Simulation summary

Calculations on tetragonal CsGaF4 [I-4m2, no. 119] with DFT-PBE yield a ΘD (elastic) of 130.2 K.
With DFT-PBE, we obtain for Ga2AlN3 [P3m1] a ΘD (elastic) of 677.1 K.
Calculations on monoclinic Ga2AlBN4 [Cm, no. 8] with PET-OMAD-S (machine-learned potential) yield a ΘD (elastic) of 572.1 K.
Calculations on orthorhombic SnSi7 [Amm2, no. 38] with GFN1-xTB (tight binding) yield a ΘD (elastic) of 435.0 K.
Calculations on monoclinic sodium chromium oxide [C2/m, no. 12] with DFT (LDA) yield a ΘD (elastic) of 678.0 K.
Calculations on infinite-layer CaCuO2 with DFT-PBE yield a ΘD (elastic) of 527.9 K.
Calculations on tetragonal GeSi7 [P-4m2, no. 115] with DFT-PBEsol yield a ΘD (elastic) of 564.8 K.
In the lab, MgSiO3 (enstatite, Pbca) shows a Debye temperature of 731 K (from elastic constants, from room-temperature mean sound velocity). Calculations on MgSiO3 [R3c] with DFT-PBEsol yield a ΘD (elastic) of 990.9 K.